Hg2MgTe3 (Cmc21, no. 36) / r2SCAN+SOC (remark: doubtful: it includes the strain energy of another functional's geometry) / heat of formation -0.49 eV per atom
Rh2TaMg(110) surface (P4/mmm, no. 123), slab thickness = 10.7 Å / hybrid DFT (HSE06) / density of states within about 0.2 eV of the Fermi energy 0.478 states/eV per atom
PdSrSi(001) surface (P213, no. 198), slab thickness = 9.7 Å / r2SCAN+rVV10 / E_vac − E_F 3.33 eV
dititanium carbide (Ti2C) (I41/amd, no. 141), substitutional Au impurity at the Ti site, 1 out of 16 / rev-vdW-DF2 (remark: doubtful: it includes the strain energy of another functional's geometry) / substitution energy 2.50 eV
sodium tetrathiotantalate (Na3TaS4) (I-42m, no. 121), (100) slab, slab thickness = 15.4 Å / r2SCAN+SOC (remark: doubtful: it includes the strain energy of another functional's geometry) / surface formation energy 0.41 J m-2
BiY2O2 (I4/mmm, no. 139), substitutional Cd impurity at the Y site, x_Cd = 10% / DFT-PBEsol / density of states within about 0.4 eV of the Fermi energy 0.141 states/eV per atom
A15 iron(001) surface, slab thickness = 7.2 Å / r2SCAN+rVV10 / density of states within about 0.2 eV of the Fermi energy 0.733 states/eV per atom / spin polarization near the Fermi level -67.65 % / max. atomic spin moment m_s 3.099 Bohr magnetons
RuTiHf (Cmcm, no. 63) / LAK (remark: doubtful: it includes the strain energy of another functional's geometry) / heat of formation -0.51 eV per atom